{"compound": "LaNi4Au", "space_group": "P-6m2", "system": "in the unit cell of LaNi4Cu", "method": "DFT (PBEsol)", "net magnetic moment [μB per atom]": 0.15}
{"compound": "MoTa2VO8", "space_group": "Cm", "system": "biaxially strained by -1% in the (001) plane", "method": "revPBE", "net magnetic moment [μB per atom]": 0.25}
{"compound": "CeNO4", "space_group": "Cmcm", "system": "+1.5% uniaxial strain along [100]", "method": "DFT (PBE)", "net magnetic moment [μB per atom]": 0.17}
{"compound": "Ti7Cu3Al4", "space_group": "P4mm", "system": "biaxially strained by -3% in the (001) plane", "method": "DFT (PBE)", "net magnetic moment [μB per atom]": 0.01}
{"compound": "FeNi3Si2", "space_group": "P-3m1", "method": "WC", "net magnetic moment [μB per atom]": 0.16}
{"compound": "manganese aluminium boride MAB phase", "space_group": "Cmmm", "system": "uniaxial [100] strain of +1.2%", "method": "DFT (PBE)", "net magnetic moment [μB per atom]": 0.15}
{"compound": "MnFeCo3Ni3", "space_group": "R-3m", "system": "biaxially strained by +0.75% in the (0001) plane", "method": "DFT (PBEsol)", "net magnetic moment [μB per atom]": 1.41}
{"compound": "LaMnAl2", "space_group": "P4/mmm", "method": "LAK", "net magnetic moment [μB per atom]": 0.80}
{"compound": "Fe3CoPt4Ag4", "space_group": "Pmm2", "method": "DFT (r2SCAN)", "net magnetic moment [μB per atom]": 1.12}
{"compound": "Na2InCrO4", "space_group": "C2/m", "system": "biaxially strained by +0.75% in the (001) plane", "method": "DFT (PBE)", "net magnetic moment [μB per atom]": 0.38}
{"compound": "Mo6Co7", "space_group": "R-3m", "method": "WC", "net magnetic moment [μB per atom]": 0.13}
{"compound": "Co3CuBi8", "space_group": "R-3", "method": "DFT (PBE)", "net magnetic moment [μB per atom]": 0.00}
{"compound": "Cu2CdSnO4", "space_group": "P4mm", "method": "rev-vdW-DF2", "remark": "doubtful", "net magnetic moment [μB per atom]": 0.03}
{"compound": "BiFe2AlO6", "space_group": "R3", "system": "biaxially strained by -2.4% in the (0001) plane", "method": "SCAN", "net magnetic moment [μB per atom]": 0.00}
{"compound": "LiLaMn2F8", "space_group": "I422", "method": "PBE+U", "net magnetic moment [μB per atom]": 0.00}
{"compound": "normal spinel copper(II) gallate", "method": "DFT (r2SCAN)", "net magnetic moment [μB per atom]": 0.14}